Simulation summary

crystal & space group & system & theory & remark & result \\
\hline
orthorhombic YBiO$_{2}$Se & Cmcm & - & DFT-LDA & - & hole effective mass (harmonic mean over directions) 0.583 m0 \\
monoclinic Sr$_{2}$SnSbP & Cm & - & r²SCAN & - & hole effective mass (harmonic mean over directions) 0.273 m0; alloy formation enthalpy from the Cmc21 parent compounds Sr$_{2}$SnSb$_{2}$ and Sr$_{2}$SnP$_{2}$ 28.42 meV/atom \\
trigonal InGeS$_{3}$ & P$\bar{3}$1m & - & PBEsol+D3(BJ) & - & hole effective mass (harmonic mean over directions) 0.800 m0; isotropic shear modulus μ (Hill approximation) 22.80 GPa; Hill-averaged Young's modulus 57.95 GPa; C$_{11}$ 123.2 GPa; C$_{12}$ 38.02 GPa \\
tetragonal ZnAl$_{2}$SiAs$_{4}$ & I$\bar{4}$2m & - & DFT-LDA & - & hole effective mass (harmonic mean over directions) 0.217 m0; isotropic shear modulus μ (Hill approximation) 44.56 GPa; Hill-averaged Young's modulus 112.0 GPa; C$_{11}$ 117.6 GPa; C$_{12}$ 55.67 GPa; C$_{13}$ 56.59 GPa \\
monoclinic Hf$_{3}$ZrNi$_{4}$Ga$_{2}$BiSb & C2 & - & SG4 & - & hole effective mass (harmonic mean over directions) 0.597 m0; alloy formation enthalpy from the C2 parent compounds Hf$_{3}$ZrNi$_{4}$Ga$_{2}$Sb$_{2}$ and Hf$_{3}$ZrNi$_{4}$Ga$_{2}$Bi$_{2}$ 1.854 meV/atom \\
rhombohedral HfSeH$_{2}$ & R$\bar{3}$m & 2D sheet, 3-layer stack & TASK & - & hole effective mass (harmonic mean over directions) 0.433 m0 \\
monoclinic ordered Al$_{2}$Se$_{0.5}$S$_{2.5}$ & Cm & - & r2SCAN+D3(BJ) & - & hole effective mass (harmonic mean over directions) 0.807 m0; isotropic shear modulus μ (Hill approximation) 22.52 GPa; Hill-averaged Young's modulus 57.73 GPa; alloy formation enthalpy from the Cmc21 parent compounds Al$_{2}$S$_{3}$ and Al$_{2}$Se$_{3}$ 10.89 meV/atom; Poisson's ratio (Hill) 0.282 \\
orthorhombic La$_{2}$WN$_{4}$ & Fddd & - & r2SCAN+SOC & doubtful & hole effective mass (harmonic mean over directions) 1.370 m0 \\
cubic BaMgGe & P2$_{1}$3 & - & r²SCAN & - & hole effective mass (harmonic mean over directions) 0.542 m0 \\
Sn2SiGeO8 & C2 & - & GGA-PBEsol & doubtful & hole effective mass (harmonic mean over directions) 4.355 m0 \\
half-Heusler TiIrAs & - & - & r²SCAN & - & hole effective mass (harmonic mean over directions) 0.399 m0 \\
monoclinic tellurium trioxide & C2/m & - & r2SCAN+D3(BJ) & - & hole effective mass (harmonic mean over directions) 2.859 m0 \\